Computed values

DFT-r2SCAN run on Na6ZnSn2 (space group C2/m, no. 12) finished: first-neighbor distance r(Zn–Sn) = 2.56 angstrom, first-neighbor distance r(Na–Zn) = 3.10 angstrom, first-neighbor distance r(Na–Sn) = 3.16 angstrom
DFT-r2SCAN run on FePdAs (space group P2_1/m, no. 11) finished: first-neighbor distance r(Fe–As) = 2.46 angstrom, first-neighbor distance r(Pd–As) = 2.54 angstrom
DFT-r2SCAN run on Ti4ZnC2Bi (space group P-6m2, no. 187) finished: first-neighbor distance r(Ti–C) = 2.13 angstrom, first-neighbor distance r(Ti–Zn) = 2.86 angstrom, first-neighbor distance r(Ti–Bi) = 3.02 angstrom
DFT-r2SCAN run on TlBiMg2O6 (space group R3, no. 146) finished: first-neighbor distance r(Mg–O) = 2.05 angstrom, first-neighbor distance r(Bi–O) = 2.09 angstrom, first-neighbor distance r(Tl–O) = 2.18 angstrom
DFT-r2SCAN run on NpIr2P2 (space group P4/nmm) finished: first-neighbor distance r(Ir–P) = 2.33 angstrom, first-neighbor distance r(Np–P) = 3.11 angstrom
DFT-r2SCAN run on Nb12ZnIn3 (space group Pmmm, no. 47) finished: Nb–Nb nearest-neighbor distance = 2.52 angstrom, first-neighbor distance r(Nb–Zn) = 2.87 angstrom, first-neighbor distance r(Nb–In) = 2.93 angstrom
r²SCAN+rVV10 run on FrRbH2 (space group P4/mmm, no. 123) finished: first-neighbor distance r(Fr–H) = 3.11 angstrom, first-neighbor distance r(Rb–H) = 3.11 angstrom
DFT-r2SCAN run on BaY2CrN4 (space group Cmcm, no. 63) finished: first-neighbor distance r(Cr–N) = 1.79 angstrom, first-neighbor distance r(Y–N) = 2.34 angstrom, first-neighbor distance r(Ba–N) = 2.92 angstrom
DFT-r2SCAN run on YNiCu (space group P-6m2, no. 187) finished: first-neighbor distance r(Ni–Cu) = 2.35 angstrom, first-neighbor distance r(Y–Ni) = 2.98 angstrom
DFT-r2SCAN run on Y6RhS4 (space group Cmcm, no. 63) finished: first-neighbor distance r(Y–S) = 2.73 angstrom, first-neighbor distance r(Y–Rh) = 2.77 angstrom
r²SCAN+rVV10 run on AgPdBr3 (space group P-1) finished: first-neighbor distance r(Pd–Br) = 2.45 angstrom, first-neighbor distance r(Ag–Br) = 2.70 angstrom
DFT-r2SCAN run on SrMgCuGa2 (space group Imm2, no. 44) finished: first-neighbor distance r(Cu–Ga) = 2.46 angstrom, first-neighbor distance r(Mg–Cu) = 2.61 angstrom, first-neighbor distance r(Sr–Ga) = 3.30 angstrom
r²SCAN+rVV10 run on Na3AuTe2 (space group R-3c) finished: first-neighbor distance r(Au–Te) = 2.59 angstrom, first-neighbor distance r(Na–Te) = 3.11 angstrom
DFT-r2SCAN run on BaPtSnSi2 (space group I4mm) finished: first-neighbor distance r(Pt–Si) = 2.47 angstrom, first-neighbor distance r(Pt–Sn) = 2.79 angstrom, first-neighbor distance r(Ba–Sn) = 3.43 angstrom
r²SCAN+U run on NaMn2O4 (space group Pnma) finished: first-neighbor distance r(Mn–O) = 1.88 angstrom, first-neighbor distance r(Na–O) = 2.34 angstrom
DFT-r2SCAN run on TaP2O7 (space group P2_1, no. 4) finished: first-neighbor distance r(P–O) = 1.51 angstrom, first-neighbor distance r(Ta–O) = 1.99 angstrom